Calculated properties

Crystal	Space group	Theory	ρ_calc [g/cc]	Decomposition energy ΔE_d (compound minus competing phases) [meV atom⁻¹]	experiment
Ho2O3	R-3c	r2SCAN	8.81	48	Ho2O3 (cubic, Ia-3): density = 8.41 g/cm³ (theoretical density)